DFT results

| Compound | Case | Theory | Interatomic distance between bonded iron and fluorine atoms [Å] | Fe–OH distance [Å] | Shortest Fe–O_w bond distance [Å] | Longest Fe–O(aqua) distance [Å] |
|---|---|---|---|---|---|---|
| water-solvated [FeF(OH)(H2O)4] complex | OC-6 geometry, quintet | B3LYP-D4/C-PCM with no outer waters | 1.948 | 1.967 | 2.285 | 2.316 |